With PET-OMAD-S+D3(BJ) (machine-learned potential), we obtain for a sheet of delta-GaSe (2 layers thick) an energy of cleavage of 0.48 J/m^2.